crystal	space group	functional	theoretical least direct gap [eV]
Li₄BeFeN₄	I222, #23	r2SCAN	0.84